[r2SCAN+D3(BJ)-ATM] Sc3AgAu2Al3 (P31c) (remark: doubtful): enthalpy of mixing ΔH_mix from the P-62c end members ScAuAl and ScAgAl = 6.382 meV/atom